DFT results

We ran r2SCAN meta-GGA on Fe₅PdPt₆ [Cmmm] and found that its mean net atomic charge of Fe from Bader analysis is 0.84 e, its mean net atomic charge of Pd from Bader analysis is -0.12 e and its mean net atomic charge of Pt from Bader analysis is -0.68 e.
When VFe3Ir12 [P4/mmm] is calculated with r2SCAN meta-GGA, the mean net atomic charge of V from Bader analysis is 1.42 e, the mean net atomic charge of Fe from Bader analysis is 0.91 e and the mean net atomic charge of Ir from Bader analysis is -0.35 e.
We ran r2SCAN meta-GGA on Nb₁₂PtAl₃ [Pmmm] and found that its mean net atomic charge of Nb from Bader analysis is 0.23 e, its mean net atomic charge of Pt from Bader analysis is -2.07 e and its mean net atomic charge of Al from Bader analysis is -0.23 e.
We ran r2SCAN+rVV10 on Cs₂BeVS₄ [Fddd] and found that its mean net atomic charge of Cs from Bader analysis is 0.83 e, its mean net atomic charge of Be from Bader analysis is 1.67 e, its mean net atomic charge of V from Bader analysis is 1.54 e and its mean net atomic charge of S from Bader analysis is -1.22 e.
When C₁₁H₁₆ClNO₃ [P1̄] is calculated with r2SCAN+rVV10, the mean net atomic charge of C from Bader analysis is 0.14 e, the mean net atomic charge of H from Bader analysis is 0.27 e, the mean net atomic charge of O from Bader analysis is -1.25 e, the mean net atomic charge of N from Bader analysis is -1.38 e and the mean net atomic charge of Cl from Bader analysis is -0.76 e.
We ran r2SCAN meta-GGA on La₃Ag₂Au₉ [Immm] and found that its mean net atomic charge of La from Bader analysis is 1.74 e, its mean net atomic charge of Ag from Bader analysis is 0.03 e and its mean net atomic charge of Au from Bader analysis is -0.59 e.
When Rb₂BaGeBr₆ [P2₁/c] is calculated with r2SCAN+rVV10, the mean net atomic charge of Rb from Bader analysis is 0.85 e, the mean net atomic charge of Ba from Bader analysis is 1.54 e, the mean net atomic charge of Ge from Bader analysis is 1.05 e and the mean net atomic charge of Br from Bader analysis is -0.72 e.
We ran r2SCAN meta-GGA on Mg₅ZrPd₄ [P4/mmm] and found that its mean net atomic charge of Mg from Bader analysis is 1.54 e, its mean net atomic charge of Zr from Bader analysis is -0.88 e and its mean net atomic charge of Pd from Bader analysis is -1.70 e.
We ran r2SCAN+rVV10 on Dy₄Sb₃ [I4̄3d] and found that its mean net atomic charge of Dy from Bader analysis is 1.38 e and its mean net atomic charge of Sb from Bader analysis is -1.84 e.
When ScMgCoPt [F4̄3m] is calculated with r2SCAN meta-GGA, the mean net atomic charge of Sc from Bader analysis is 1.58 e, the mean net atomic charge of Mg from Bader analysis is 1.58 e, the mean net atomic charge of Co from Bader analysis is -0.78 e and the mean net atomic charge of Pt from Bader analysis is -2.39 e.
When MgHfNiCu [F4̄3m] is calculated with r2SCAN meta-GGA, the mean net atomic charge of Mg from Bader analysis is 1.57 e, the mean net atomic charge of Hf from Bader analysis is 1.38 e, the mean net atomic charge of Ni from Bader analysis is -1.60 e and the mean net atomic charge of Cu from Bader analysis is -1.35 e.
We ran r2SCAN+rVV10 on C₃₀H₂₄N₁₀O₂ [P1̄] and found that its mean net atomic charge of C from Bader analysis is 0.31 e, its mean net atomic charge of H from Bader analysis is 0.16 e, its mean net atomic charge of O from Bader analysis is -1.23 e and its mean net atomic charge of N from Bader analysis is -1.08 e.
When CuAl₅Se₈ [P4̄2m] is calculated with r2SCAN meta-GGA, the mean net atomic charge of Cu from Bader analysis is 0.41 e, the mean net atomic charge of Al from Bader analysis is 2.21 e and the mean net atomic charge of Se from Bader analysis is -1.43 e.
We ran r2SCAN meta-GGA on CaHfRh₂ [P4/mmm] and found that its mean net atomic charge of Ca from Bader analysis is 1.28 e, its mean net atomic charge of Hf from Bader analysis is 1.68 e and its mean net atomic charge of Rh from Bader analysis is -1.48 e.
When FeScO₂Cl₂ [Pmm2] is calculated with r2SCAN+U+rVV10, the mean net atomic charge of Fe from Bader analysis is 1.85 e, the mean net atomic charge of Sc from Bader analysis is 2.07 e, the mean net atomic charge of O from Bader analysis is -1.31 e and the mean net atomic charge of Cl from Bader analysis is -0.65 e.
We ran r2SCAN meta-GGA on Y₄Fe₃In₁₆ [P4/mmm] and found that its mean net atomic charge of Y from Bader analysis is 1.51 e, its mean net atomic charge of Fe from Bader analysis is -0.10 e and its mean net atomic charge of In from Bader analysis is -0.36 e.